formula & symmetry & case & theory & remark & result \\
\hline
the reaction CHCO* → CH* + CO* on Ni(111) & - & - & rev-vdW-DF2 & - & dTS(C–C) of the breaking bond 1.80 Å; magnitude of the TS imaginary frequency with the slab atoms held fixed 301 cm⁻¹; Q_ads^TS (Bader, net) -0.68 e; zero-point energy correction to the forward activation energy -0.04 eV \\
Ag_Ti substitutional defect in amorphous Ti₃₈B₂₅N₃₇ & - & average over sites & r2SCAN & not checked against measurements; a learned potential made the glass & E_sub (vs. bulk Ag and bulk Ti) 4.11 eV \\
reaction Ru(acac)2(CO)2(g) + 6 Al(C2H5)3(g) → RuAl6(s) + 2 CH3CCC(CH3)O(g) + 11 C2H4(g) + 7 C2H6(g) + 2 CO(g) + H2(g) + 2 H2O(g) & - & acac: acetylacetonate & rev-vdW-DF2 & this method missed its lab check, putting depositions too far uphill & ZPE-uncorrected reaction energy (electronic energies only) 8.25 eV; free energy change of the reaction at 200 °C, 1 bar of each gas -4.55 eV; free energy change of the reaction at 300 °C, 1 bar of each gas -6.99 eV; free energy change of the reaction at 400 °C, 1 bar of each gas -9.38 eV \\
amorphous SiO2 with 4.1 OH per nm² & - & reaction O-H* + SiMe2(tBu)(NMe2) → O-SiMe2(tBu)* + HNMe2 (SiMe2(tBu)(NMe2) = (tert-butyl)(dimethylamino)dimethylsilane), 1.45 nm² cell & r²SCAN+rVV10 & not checked against measurements; one patch of a glass that a learned potential made; the slab has a lower form & reaction energy before product desorption, relative to the separated reactants -1.51 eV; net reaction energy with reactants and products at infinite separation -1.12 eV; desorption energy of the gaseous by-product 0.40 eV \\
clean (111) surface of aluminum & - & Cl atom (bonded to Ti, and to Al of the surface; one of 2 alike) of intact adsorbed TiCl4, adsorbate coverage of 0.91 per nm² & PBEsol ΔSCF on r²SCAN+rVV10 geometries & its lab check passed, but had no case like this & BE(Cl 2p3/2) relative to the Fermi edge with single-line experimental calibration 198.89 eV \\
gas-phase reaction Co(dmap)2 + H2O → Co(OH)(dmap) + Hdmap & - & dmap: 1-dimethylamino-2-propoxo & ωB97M-V//PBE0-D3(BJ) & not checked against measurements & reaction enthalpy at 298 K 89.9 kJ/mol; Gibbs energy change on reaction at 298 K and 1 bar 62 kJ/mol; Gibbs energy change on reaction at 500 K and 1 bar 44 kJ/mol; Gibbs energy change on reaction at 700 K and 1 bar 25 kJ/mol \\
the reaction 12/7 Ni2Si(s) + NiCp2(g) → 1/7 Ni31Si12(s) + 15/2 C(s) + 5/2 CH4(g) & - & - & r²SCAN+rVV10//rev-vdW-DF2 & this method missed its lab check, putting depositions too far uphill & ZPE-uncorrected reaction energy (electronic energies only) -5.51 eV; free energy change of the reaction at 200 °C, 1 bar of each gas -6.18 eV; free energy change of the reaction at 300 °C, 1 bar of each gas -6.31 eV; free energy change of the reaction at 400 °C, 1 bar of each gas -6.43 eV \\
surface-bound CH₂C(CH₂)N on silicon-terminated NiSi₂(111) & - & - & rev-vdW-DF2 & - & minimum adsorbate–surface C–Si distance 1.98 Å; minimum adsorbate–surface N–Si distance 1.70 Å; C-H bond length of the adsorbed species 1.10 Å; carbon–carbon bond length in the adsorbate 1.50 Å; C-N bond length of the adsorbed species 1.30 Å \\
non-crystalline In–Ga–Zn oxide with [In]:[Ga]:[Zn] = 2:1:2 & - & O atom (bonded to 1 In, 1 Ga and 2 Zn; 3.99 Å from the defect) at interstitial H (charge -1; as H on metal; nearest metals Ga at 1.6 Å, Ga at 2.1 Å, Zn at 2.9 Å, Ga at 3.2 Å and Ga at 3.2 Å) & r2SCAN & such values missed their lab check; a learned potential made the glass; usually not the lowest form at this charge & ¹⁷O C_Q 3.09 MHz; EFG asymmetry parameter η 0.25 \\
bulk diffusion of B in fcc Rh & - & - & PBEsol & the same calculation in r2SCAN missed its lab check & activation energy for diffusion (including any defect formation energy) 2.31 eV \\
gaseous MoCl3I & - & - & PW6B95-D3(BJ)//ωB97X-D3(BJ) & the singlet is spin-contaminated, so the true gap may be twice this & singlet–triplet gap (ES − ET) 31.6 kJ/mol \\
clean (111) surface of iridium & - & surface Ir atom (bonded to 9 Ir, and to Ge of the adsorbate; 0.1 Å above the adsorbate-free surface's top heavy atom) beside reacted GeCl4 (split into Cl3Ge (on Ir) and Cl (on Ir)), adsorbate coverage of 0.98 per nm² & RPBE ΔSCF on r²SCAN+rVV10 geometries & its lab check passed, but had no case like this; other products may be lower & BE(Ir 4f7/2) relative to the Fermi edge with single-line experimental calibration 60.62 eV; binding energy offset of the iridium 4f7/2 photoemission peak from the substrate's own peak -0.19 eV \\
polar orthorhombic (Pca21) Hf0.5Zr0.5O2 with Ti on 6.25% of the cation sites & - & (111) film at -3% biaxial strain, one quasi-random Hf15Zr15Ti2O64 cell, single domain, axis 1 the long one and 3 along the polarization as counted from fluorite & r²SCAN+rVV10 & not checked against measurements & e33 -2.36 C/m2; e31 -1.32 C/m2; e32 -2.07 C/m2; e15 -0.19 C/m2; e24 0.82 C/m2 \\
titanium disilicide & Fddd & Pt dopant on a Ti site, rich limits from the elemental reference phases or the onset of spontaneous vacancy formation, neglecting secondary compound phases & PBEsol on r²SCAN geometries & not checked against measurements & heat of solution of bulk platinum at the Ti-rich limit 1.20 eV; heat of solution of bulk platinum at the Si-rich limit -0.81 eV \\
F at the Σ5 (310)[001] symmetric tilt grain boundary in bcc W & - & interstitial, 1.26 solute atoms per nm² & PBEsol + Landauer transport & the same calculation in r2SCAN missed its lab check on pure metals' clean boundaries; may not be converged & solute-induced increase in specific grain boundary resistance 0.1 fΩ m²; RA 1.13 fΩ m²; mean probability of electron backscattering at the interface 51.8 %; Landauer conductance divided by cross-sectional area 0.4585 ×10¹⁵ S/m² \\
indium- and tungsten-doped TiO₂ anatase (2 In and 1 W in place of titanium in 8 formula units) & - & space group P1, fully optimized lattice, most stable atomic arrangement found, axes referred to ideal anatase with a ≤ b & PBEsol & not checked against measurements; the cell is polar, so this may be a frozen ferroelectric's response; includes local shifts around the defects & ionic polarisation using formal charges 6.3 μC cm⁻² \\
hydroxylated monoclinic HfO₂(1̄11) surface (2.3 terminal OH/nm², 2.3 bridging OH/nm²) & - & surface Hf atom (bonded to 6 O, and to S of the adsorbate; 1.8 Å below the adsorbate-free surface's top heavy atom) beside intact adsorbed MeSH, adsorbate coverage of 0.76 per nm² & r²SCAN+rVV10 & - & length of the shortest hafnium–oxygen bond 2.05 Å; longest Hf–O bond length 2.24 Å; Hf–S bond length to the adsorbate 2.80 Å \\
bare TiN(100) & - & tetrakis(dimethylamido)zirconium adsorbed on a full inhibitor layer of butanethiol (bound by BuSH → C4H9S* + ½ H2; 5.6 per nm²), less one molecule per cell,, 1.78 nm² cell, gas at 10 Pa & transition-state theory on rev-vdW-DF2//r²SCAN+rVV10 & not checked against measurements; its electronic state is in doubt; the reference layer relaxed to a lower form; with estimated vibrations & log10 of the equilibrium fractional coverage by the intact molecule at 250 °C, ignoring reactions -10.7 \\
Ar + Y system (two neutral atoms in free space) & - & lowest electronic state found, relative to the separated-atom limit & scalar-relativistic PBE0 & not checked against measurements & pair interaction energy at an interatomic distance of 1.2 Å 64.98 eV; pair interaction energy at an interatomic distance of 1.3 Å 45.22 eV; pair interaction energy at an interatomic distance of 1.4 Å 31.69 eV; pair interaction energy at an interatomic distance of 1.5 Å 22.29 eV; pair interaction energy at an interatomic distance of 1.6 Å 15.68 eV; pair interaction energy at an interatomic distance of 1.8 Å 7.676 eV \\
Ru(EtCp)2 adsorbed on hydroxylated monoclinic ZrO2(-111), with 4.5 bridging OH per nm² & - & coverage 0.75 per nm², intact & r²SCAN+rVV10 & not checked against measurements & adsorbate binding energy Eb (more negative = stronger binding) -1.06 eV \\
N + Cu system (two neutral atoms in free space) & - & lowest-energy state found, zero impact parameter, as a function of c.m. collision energy & scalar-relativistic Hartree-Fock & not checked against measurements & r_min at 3 eV 1.464 Å; r_min at 10 eV 1.219 Å; r_min at 30 eV 0.977 Å; r_min at 100 eV 0.730 Å; r_min at 300 eV 0.543 Å; r_min at 1000 eV 0.3702 Å \\
polar orthorhombic (Pca21) Hf0.5Zr0.5O2 with Ca on 3.12% of the cation sites and compensating vacancies on 1.56% of the O sites & - & (001) film at 0% biaxial strain, one quasi-random Zr16Hf15CaO63 cell, uniform polarization reversal with the polar and spacer layers swapping roles & r2SCAN & not checked against measurements & E_reversed − E_initial (dopants fixed in place) 16.1 meV per formula unit; switched charge density along c divided by two (Ps) 47.7 μC cm⁻² \\
neutral loss of NH₂ on electron ionization of gaseous Ir(NH₂)₃ (products: Ir(NH₂)₂⁺ + NH₂ + 2 e⁻) & - & - & B2GP-PLYP-D3(BJ)//ωB97X-D3(BJ) & not checked against measurements; a ground state's spin is unsure & thermochemical onset at 0 K 11.47 eV \\
gaseous Rh(C5Me5)(CO) & - & name: carbonyl(pentamethylcyclopentadienyl)rhodium & r²SCAN-D4//ωB97X-D3(BJ) & not checked against measurements; lacks the spin-orbit correction & vertical detachment energy (VDE) of the anion 1.50 eV \\